DFT results

| Formula | Symmetry | System | Method | Remark | Result | experiment |
|---|---|---|---|---|---|---|
| tetragonal ZrO2(100) slab | - | slab thickness = 5.4 Å | PBEsol | - | electron affinity 2.16 eV | ZrO2 (phase not stated): electron affinity 2.5 eV |
| tetragonal SrSi2 | - | neutral O interstitial defect, supercell of 30 atoms | PBE | - | largest shift of a host atom 0.247 Å | - |
| BaMoS3 | P63/mmc | - | PBEsol | - | volume 21.9 Å³/atom | - |
| Ti2SiGe | C2/m | - | PET-MAD-S 1.6 (machine-learned potential) | - | formation energy -0.51 eV/atom | - |
| VNbO4(110) slab | I41md | slab thickness = 7.0 Å | r2SCAN+rVV10 | - | largest spin moment on one atom 1.467 μB | - |
| HfTaS2Se2 | - | 2D sheet | PBE | doubtful | density of states within about 0.4 eV of the Fermi level 0.368 states/eV per atom | - |
| SnSeS | Imma | - | PBE | - | lattice constant a 7.539 Å; lattice constant b 7.788 Å; lattice constant c 10.75 Å; density 4.835 g/cm³; mean distance to the nearest neighbour 2.656 Å; shortest distance between two atoms 2.619 Å | - |
| ZrSiC2 | R3m | B at the C position (next to 1 Si), ε_biaxial = +3.6%, strain plane (0001) in the ordered-cell basis, doping level 1/14 | PBE | doubtful: it includes the strain energy of another functional's geometry | substitution energy 2.21 eV | - |